Computed values

Calculations on a Co-for-Pt substitution (Co$_{\mathrm{Pt}}$) in half-Heusler PtTiGe (substitution level 1/8) with PBEsol (remark: doubtful) yield a M$_{tot}$ per cell of 0.045 μ_B and a largest local magnetic moment (spin contribution) of 0.004 μ_B.

Calculations on a Se-for-Cl substitution (Se$_{\mathrm{Cl}}$) in InAgCs$_2$Cl$_6$ double perovskite (dopant: Se, 8.33%) with PBE yield a M$_{tot}$ per cell of 1 μ_B and a largest local magnetic moment (spin contribution) of 0.331 μ_B.

Calculations on the Se(Br) defect in Mg4AsBr3Cl2 [P31m] (on 1 of 9 sublattice sites) with PBEsol+D3(BJ) yield a M$_{tot}$ per cell of 1 μ_B and a largest local magnetic moment (spin contribution) of 0.210 μ_B.

With HSE06@PBE, we obtain for a neutral F vacancy in matlockite-type BaFBr [P4/nmm] (24-atom cell) (remark: doubtful) a M$_{tot}$ per cell of 1 μ_B.

With r2SCAN+rVV10, we obtain for a neutral Mn-site vacancy (V$_{\mathrm{Mn}}$) in rutile MnF$_2$ [P4$_2$/mnm, No. 136] (24-site supercell) (remark: doubtful: the moment doesn't fit the electron count, so bands are partly filled on this k-mesh) a M$_{tot}$ per cell of 3.351 μ_B and a largest local magnetic moment (spin contribution) of 4.228 μ_B.

Calculations on a neutral Ga-site vacancy (V$_{\mathrm{Ga}}$) in ordered Sc$_{0.5}$Ga$_{0.5}$N [R-3m, No. 166] (in-plane biaxial strain of +1%, (0001) orientation (pseudocubic {111}), 28-atom simulation cell) with r2SCAN (remark: doubtful: the moment doesn't fit the electron count, so bands are partly filled on this k-mesh) yield a M$_{tot}$ per cell of 1.97 μ_B and a largest local magnetic moment (spin contribution) of 0.198 μ_B.

Calculations on a neutral Hf vacancy in HfZrO4 [P-4m2] (24-atom cell) with PBEsol yield a M$_{tot}$ per cell of 4 μ_B and a largest local magnetic moment (spin contribution) of 0.554 μ_B.

Calculations on Ga substituting for Ge in SrTiGeO5 [P21/c] (1 in 4) with RPBE (remark: doubtful) yield a M$_{tot}$ per cell of 0.004 μ_B and a largest local magnetic moment (spin contribution) of 0.001 μ_B.